Ta2NbSi2 (P4/mbm)
functional: PET-OMAD-S (machine-learned potential)
formation energy from the elements: -0.67 eV atom⁻¹

MgZn6Ga2 (Immm)
functional: SevenNet-0 (machine-learned potential)
min. optical phonon freq. at Γ (imag. as negative): 25.91 1/cm

SrPd2In (P63/mmc)
functional: r²SCAN
near-Fermi-level density of states (DOS, window half-width ≈ 0.4 eV): 0.446 states/eV per atom

(101)-oriented K2OsO2Cl4 surface (I4/mmm), 16.3 Å thick film
functional: r²SCAN
calculated direct gap E_g,dir: 1.977 eV

Sr3Cu2Ga7 (C2/m)
functional: PET-OMAD-S (machine-learned potential)
bulk elastic modulus: 56 GPa

CV2 (P-3m1), point defect Ir(V), sublattice concentration 1/18
functional: optB88-vdW
remark: doubtful: it includes the strain energy of another functional's geometry
substitution energy: 0.78 eV

In4Hf2SnO12 (P1)
functional: HSE
calculated band gap: 3.75 eV

Y3Sc3AsS5 (Cm)
functional: GGA-PBEsol
formation energy from the elements: -1.98 eV atom⁻¹